a rhombohedral AlSc3N4(11-20) slab (R-3m) (4.6 Å film) was studied in MACE-MPA-0 (machine-learned potential), where its E_surf equals 2.62 J/m^2.